r²SCAN on HSE06 geometries gives an O-on-N substitution in h-BN (at the measured lattice, charge 0, spin 1/2, about Cs symmetry, nucleus: N with 3 B at 1.43 to 1.46 Å, 2.91 Å from the atom with the most spin, mean of 2 alike) an e²Qq/h (¹⁴N) of 0.32 MHz and a site spin magnetisation (Voronoi-cell integration) of 0.003 electrons. r²SCAN+rVV10 predicts that the rutile modification of TiO2 ((001) film clamped to the lattice of RuO2, space group P42/mnm, the ideal rutile cell's axes a ≤ b) (remark: this method missed its lab check; r2SCAN+rVV10 missed a lab check of how strain shifts anatase's soft mode; undoped rutile TiO2 comes out much too soft) has a frequency of the soft mode polarized along a of 146 cm^-1, a soft-mode frequency along the b axis of 146 cm^-1, an ω_soft (E ∥ c) of 142 cm^-1, a relative contribution of the soft mode to the lattice dielectric constant along a of 0.96, a proportion of the ionic dielectric response along b arising from the soft phonon of 0.96 and a soft-mode fraction of the ionic dielectric constant along c of 1. LAK on r²SCAN geometries gives an In atom (bonded to 6 O; to 5 O without the defect; 3.14 Å from the defect) at interstitial H (charge -1; as a hydroxyl; nearest metals In at 2.4 Å, In at 2.5 Å, In at 2.5 Å, In at 2.6 Å and In at 3.1 Å) in amorphous indium gallium zinc oxide with an atomic ratio of In:Ga:Zn = 10:1:1 (remark: such values missed their lab check, which had only other elements; a learned potential made the glass; it may ionize in a larger cell; metals trap two of the electrons, and in HSE06 such forms are almost never as stable as charge +1; includes a lasting rearrangement of the glass; the sign means little, as η is near 1) a ¹¹⁵In C_Q of -222 MHz. DFT (r2SCAN) gives a Ga atom (bonded to 4 O; to 5 O without the defect; 2.49 Å from the defect) at an O vacancy (charge 0; the missing O was bonded to 1 In, 2 Ga and 1 Zn; nearest metals In at 1.4 Å, Ga at 1.8 Å, Zn at 2.5 Å, Ga at 2.5 Å and Ga at 3.5 Å) in amorphous indium gallium zinc oxide with an atomic ratio of In:Ga:Zn = 1:2:1 (remark: such values missed their lab check; a learned potential made the glass) a ⁷¹Ga NMR quadrupolar coupling parameter C_Q of -11.6 MHz and an electric field gradient asymmetry parameter of 0.73. r²SCAN+rVV10 predicts that initially bare β-Si3N4(10-10), after adsorbing 4.5 HCl per nm² (1.32 nm² cell) (remark: a rebuilt layer, which a real surface needn't reach; from a provisional projection) has an initial mean ICOHP of intact Si–N backbonds, surface Si later bonded to 1 added Cl of -9.27 eV and an average Si-N back-bond ICOHP after surface modification (unbroken bonds, surface Si with 1 added Cl) of -8.11 eV. hybrid DFT (HSE06) gives Te-for-Se substitution in a freestanding 1T-phase PtSe2 monolayer (remark: such sites, shapes and spins missed their lab check) a net spin magnetic moment (q = 0) of 0.0 μ_B, a nearest-neighbour Te–Pt distance in charge state 0 of 2.63 angstrom and a Bader charge of the Te atom in charge state 0 of 0.34 e. DFT (r2SCAN) gives oxygen vacancy (V_O) close to the interface between amorphous Al2O3 and amorphous InGa3Zn2O8 (1.9 Å into the amorphous Al2O3 from interface 2, at a site bonded to 2 Al, Fermi level at the VBM of amorphous InGa3Zn2O8, against O2 molecules) (remark: one site in one model; not checked against measurements) a formation energy, charge state +1 of 3.62 eV. ωB97M-V//ωB97X-D3(BJ) predicts that the gas-phase electron–WOS2 collision process yielding the WOS⁺ fragment ion, a neutral S atom and 2 free electrons (remark: not checked against measurements) has a thermodynamic threshold (T = 0 K) of 12.91 eV.